Calculated properties

DFT (r2SCAN) run on Y4Mg5Ni2 [P2/m] finished: mean Bader basin volume (Y) = 19.9 Å³, mean Bader basin volume (Mg) = 25.7 Å³, mean Bader basin volume (Ni) = 30.6 Å³
DFT (r2SCAN) run on ordered Sr0.5Ca0.5GeO3 [C2/c] finished: mean Bader basin volume (Sr) = 16.2 Å³, mean Bader basin volume (Ca) = 12.5 Å³, mean Bader basin volume (Ge) = 8.3 Å³, mean Bader basin volume (O) = 16.3 Å³
r2SCAN+rVV10 run on FrLiS [P4/nmm] finished: mean Bader basin volume (Fr) = 39.7 Å³, mean Bader basin volume (Li) = 3.7 Å³, mean Bader basin volume (S) = 37.0 Å³
r2SCAN+rVV10 run on InSb-IV [Cmcm] finished: mean Bader basin volume (In) = 23.9 Å³, mean Bader basin volume (Sb) = 32.0 Å³
r2SCAN+U run on K3Mn2O8 [R-3m] finished: mean Bader basin volume (K) = 18.4 Å³, mean Bader basin volume (Mn) = 7.1 Å³, mean Bader basin volume (O) = 16.3 Å³
r2SCAN+rVV10 run on ordered HgTe0.25Se0.25S0.5 [I-42m] finished: mean Bader basin volume (Hg) = 26.8 Å³, mean Bader basin volume (Te) = 37.4 Å³, mean Bader basin volume (Se) = 30.4 Å³, mean Bader basin volume (S) = 26.8 Å³
DFT (r2SCAN) run on ScCrPoO6 [P-31c] finished: mean Bader basin volume (Sc) = 8.8 Å³, mean Bader basin volume (Cr) = 7.0 Å³, mean Bader basin volume (Po) = 12.8 Å³, mean Bader basin volume (O) = 12.9 Å³
r2SCAN+rVV10 run on SrAgPaS4 [Imma] finished: mean Bader basin volume (Ag) = 19.5 Å³, mean Bader basin volume (Sr) = 18.1 Å³, mean Bader basin volume (Pa) = 19.2 Å³, mean Bader basin volume (S) = 28.4 Å³
DFT (r2SCAN) run on CrAu8 [I4/mmm] finished: mean Bader basin volume (Cr) = 11.2 Å³, mean Bader basin volume (Au) = 18.1 Å³
DFT (r2SCAN) run on Co7P4 [P-6m2] finished: mean Bader basin volume (Co) = 9.8 Å³, mean Bader basin volume (P) = 12.7 Å³
DFT (r2SCAN) run on ZrTi2Pd4As4 [Pm] finished: mean Bader basin volume (Zr) = 13.7 Å³, mean Bader basin volume (Ti) = 10.7 Å³, mean Bader basin volume (Pd) = 18.0 Å³, mean Bader basin volume (As) = 20.5 Å³
r2SCAN+U run on Ba2La2NiW2O12 [R-3m] finished: mean Bader basin volume (Ba) = 21.7 Å³, mean Bader basin volume (La) = 17.8 Å³, mean Bader basin volume (Ni) = 8.2 Å³, mean Bader basin volume (W) = 8.4 Å³, mean Bader basin volume (O) = 12.4 Å³
DFT (r2SCAN) run on Ti6Pb2O [P-3m1] finished: mean Bader basin volume (Ti) = 13.4 Å³, mean Bader basin volume (Pb) = 29.5 Å³, mean Bader basin volume (O) = 10.1 Å³
DFT (r2SCAN) run on KTl2F3 [Immm] finished: mean Bader basin volume (K) = 19.0 Å³, mean Bader basin volume (Tl) = 28.4 Å³, mean Bader basin volume (F) = 15.9 Å³
r2SCAN+U run on ZnMnGe2O6 [P21/c] finished: mean Bader basin volume (Zn) = 10.0 Å³, mean Bader basin volume (Mn) = 9.9 Å³, mean Bader basin volume (Ge) = 7.9 Å³, mean Bader basin volume (O) = 14.4 Å³
DFT (r2SCAN) run on La2TiAu3Al4 [P-4m2] finished: mean Bader basin volume (La) = 22.7 Å³, mean Bader basin volume (Ti) = 14.7 Å³, mean Bader basin volume (Au) = 33.8 Å³, mean Bader basin volume (Al) = 12.3 Å³
DFT (r2SCAN) run on Nb3Mo2 [I4/mmm] finished: mean Bader basin volume (Nb) = 15.9 Å³, mean Bader basin volume (Mo) = 18.4 Å³
DFT (r2SCAN) run on Y2IrGe2 [P4/mbm] finished: mean Bader basin volume (Y) = 15.4 Å³, mean Bader basin volume (Ir) = 26.7 Å³, mean Bader basin volume (Ge) = 20.6 Å³
DFT (r2SCAN) run on AcPdTaO6 [P-31c] finished: mean Bader basin volume (Pd) = 11.0 Å³, mean Bader basin volume (Ac) = 22.6 Å³, mean Bader basin volume (Ta) = 9.0 Å³, mean Bader basin volume (O) = 14.5 Å³
DFT (r2SCAN) run on Y3CoAg [P-1] finished: mean Bader basin volume (Y) = 20.2 Å³, mean Bader basin volume (Co) = 28.7 Å³, mean Bader basin volume (Ag) = 34.9 Å³
DFT (r2SCAN) run on Mn2TiSe4 [Cm] finished: mean Bader basin volume (Mn) = 11.9 Å³, mean Bader basin volume (Ti) = 10.0 Å³, mean Bader basin volume (Se) = 28.5 Å³
r2SCAN+rVV10 run on BaRhSb [P21/c] finished: mean Bader basin volume (Ba) = 27.8 Å³, mean Bader basin volume (Rh) = 24.9 Å³, mean Bader basin volume (Sb) = 31.3 Å³
DFT (r2SCAN) run on CaIn2F8 [C2/m] finished: mean Bader basin volume (Ca) = 12.0 Å³, mean Bader basin volume (In) = 10.4 Å³, mean Bader basin volume (F) = 11.8 Å³
DFT (r2SCAN) run on Cu2In2SeS3 [C2] finished: mean Bader basin volume (Cu) = 14.5 Å³, mean Bader basin volume (In) = 19.4 Å³, mean Bader basin volume (Se) = 29.9 Å³, mean Bader basin volume (S) = 26.1 Å³